Calculated properties

HfMo2NbN4 (space group Pmm2) / PET-OMat-S (machine-learned potential) / G_H: 148.3 GPa / Young's modulus E in the Hill approximation: 383.1 GPa / ν_VRH: 0.292 / speed of sound (longitudinal, polycrystalline): 7.054 km/s / aggregate shear-wave velocity V_S: 3.826 km/s / θ_D from elastic constants: 577.8 K
Pb4GeTe5 (space group I4/mmm) / MACE-MPA-0 (machine-learned potential) / G_H: 21.01 GPa / Young's modulus E in the Hill approximation: 53.44 GPa / elastic stiffness constant C11: 69.05 GPa / elastic stiffness constant C12: 42.53 GPa / elastic stiffness constant C13: 9.43 GPa / elastic stiffness constant C33: 90.95 GPa